Q: What does r²SCAN+rVV10 give for the band of the antisymmetric C-H stretch of CH3 bonded to C (2 modes per cell) at the reacting site after the step O-H* + Si(nPr)(OMe)3 → O-Si(nPr)(OMe)2* + MeOH on amorphous SiO2 with 4.1 OH per nm² (1.5 nm² cell) (remark: one small patch, and a learned potential made the glass; the product may have lower forms)?
A: The ⟨d⟩ of the stretching bonds is 1.093 angstrom and the Cartesian harmonic force constant k coupling the two atoms along their bond is 29.7 eV/Å².

Task: estimate the r²SCAN+rVV10 result for the band of the O-H stretch of OH bonded to two Al (one mode per cell) at the reacting site after the step O-H* + Hf(MeCp)2Me(OMe) → O-Hf(MeCp)2(OMe)* + CH4 on hydroxylated α-Al2O3(0001), with 15.3 bridging OH per nm² (1.4 nm² cell) (remark: the product may have lower forms).
Answer: ⟨d⟩ of the stretching bonds 0.961 angstrom and Cartesian harmonic force constant k coupling the two atoms along their bond 48.8 eV/Å²

Q: What does r²SCAN+rVV10 give for the band of the symmetric Ge-H stretch of GeH3 bonded to Si (one mode per cell) at the reacting site before the step GeH3* → GeH* + H2(g) (at two bonded surface atoms (Si-GeH3 and Si-H)) on otherwise hydrogen-terminated Si(110) surface (1.3 nm² per periodic cell)?
A: The ⟨d⟩ of the stretching bonds is 1.532 angstrom and the Cartesian harmonic force constant k coupling the two atoms along their bond is 15.5 eV/Å².

Task: estimate the r²SCAN+rVV10 result for the band of the antisymmetric Ge-H stretch of GeH3 bonded to Ge (2 modes per cell) at the reacting site before the step GeH3* → GeH* + H2(g) (at two bonded surface atoms (Ge-GeH3 and Ge-H)) on otherwise hydrogen-terminated Ge(110) surface (1.4 nm² per periodic cell).
Answer: ⟨d⟩ of the stretching bonds 1.529 angstrom and Cartesian harmonic force constant k coupling the two atoms along their bond 15.8 eV/Å²

Q: What does DFT (PBEsol) give for the band of the C-H stretch of CH bonded to two C and Hf (8 modes per cell) at the reacting site after the step N-H* + Hf(MeCp)2Me(OMe) → N-Hf(MeCp)2(OMe)* + CH4 on β-Si<sub>3</sub>N<sub>4</sub>(0001) with 6.0 NH<sub>2</sub>/nm² and 6.0 NH/nm² (1.5 nm² per periodic cell) (remark: the product may have lower forms)?
A: The ⟨d⟩ of the stretching bonds is 1.091 angstrom.

Task: estimate the rev-vdW-DF2 result for the band of the O-H stretch of OH bonded to Hf (one mode per cell) on a-HfO<sub>2</sub> surface at a coverage of 6.7 OH/nm² (1.2 nm² per periodic cell) (remark: one small patch, and a learned potential made the glass).
Answer: ⟨d⟩ of the stretching bonds 0.969 angstrom

Q: What does rev-vdW-DF2 give for the band of the N-C stretch of C bonded to two C and N (mixed with the skeletal bend at C bonded to two C and N; C-C stretch of CH bonded to two C; one mode per cell) at the reacting site after the step aniline → NHPh* + H* (aniline dissociates at a bond to H) on uncovered (111) face of copper (0.9 nm² per periodic cell) (remark: the product may have lower forms)?
A: The ⟨d⟩ of the stretching bonds is 1.415 angstrom.

Task: estimate the rev-vdW-DF2 result for the band of the C-C stretch of CH3 bonded to C (mixed with the skeletal bend at Ru bonded to C and 9 Ru; one mode per cell) at the reacting site before the step Et* + H* → C2H6 (earlier: C2H6 dissociates at a bond to H) on uncovered (0001) face of ruthenium (1.0 nm² per periodic cell).
Answer: ⟨d⟩ of the stretching bonds 1.540 angstrom

Q: What does DFT (PBEsol) give for the band of the Si-H stretch of SiH3 bonded to Si (one mode per cell) at the reacting site after the step SiH4(g) → SiH3* + H* (at the two atoms of one dimer (bare Si and bare Si)) on clean Si0.5Ge0.5(001)-2×1 (2.5 nm² per periodic cell) (remark: the product may have lower forms)?
A: The ⟨d⟩ of the stretching bonds is 1.500 angstrom.

Task: estimate the DFT (PBEsol) result for the band of the antisymmetric C-H stretch of CH3 bonded to N (4 modes per cell) at the reacting site after the step SiMe3(NMe2) → SiMe3* + NMe2* on bare AlN(10-10) (0.9 nm² per periodic cell) (remark: the product may have lower forms).
Answer: ⟨d⟩ of the stretching bonds 1.113 angstrom